DFT results

compound & system & method & remark & work function Φ of the adsorbate/substrate system [eV] \\
\hline
bare TiN(100) & intact adsorbed SiI4, coverage 0.86 per nm² & r2SCAN on r2SCAN+rVV10 geometries & partly dissociated, with a bond stretched by over 18%; at best metastable, as a reacted form is lower & 4.86 \\